Simulation summary

We ran vdW-DF2 on TiMo3S7Se in Pm, #6 and found that its density of states within about 0.4 eV of the Fermi energy is 0.334 states/eV per atom. We ran GGA-PBEsol on Rh2Co5RuNi4 in Cm, #8 (remark: doubtful: it relaxed to a cell whose proportions differ from the given one's by over 8%) and found that its density of states within about 0.4 eV of the Fermi energy is 1.272 states/eV per atom, its DOS spin polarization near E_F is -24.89 %, its largest on-site spin moment is 1.768 Bohr magnetons and its excess enthalpy over a mechanical mixture of Amm2 RhCo3Ni2 and Amm2 RhRu3Ni2 is 20.79 meV atom⁻¹. When Hf substituting for Ta in TaWCr2 in P4/mmm (12.5% Hf) is calculated with r²SCAN, the density of states within about 0.4 eV of the Fermi energy is 0.651 states/eV per atom. We ran OFR2 on Ga_In in Mg4Ag3In in P4/mmm, #123 (1/4 substitution) and found that its density of states within about 0.4 eV of the Fermi energy is 0.275 states/eV per atom.